DFT results

Ni-site S at the commensurate NiAl(110)/3C-SiC(111) heterointerface, Si-terminated on the SiC side, one solute atom per 1.16 nm², matched at 10:14 surface cells, rotated by 10.9°, SiC strained by 1.4% and -0.6% | PBEsol (remark: not checked against measurements; an idealized interface, with no sites tried inside the SiC) | segregation energy from a substitutional site in bulk NiAl (negative if bound) (most stable site) -2.05 eV
substitutional Ta on the Al site at the Σ3 (112)[1-10] symmetric tilt grain boundary of CsCl-type NiAl, substituting for Al 1.3 Å from the boundary plane, one solute atom per 0.80 nm² | r2SCAN (remark: not checked against measurements) | segregation energy from a substitutional site in bulk NiAl (negative if bound) -0.04 eV
Mn substituting for Al at the coincidence interface of NiAl(110) with O-terminated α-quartz SiO2(0001), substituting for Al 3.3 Å from the interface plane, one solute atom per 1.74 nm², matched at 15:8 surface cells, rotated by 30°, SiO2 strained by 2.9% and 0.8% | r2SCAN (remark: not checked against measurements; an idealized interface, with no sites tried inside the SiO2; the partner has distorted) | segregation energy from a substitutional site in bulk NiAl (negative if bound) -0.06 eV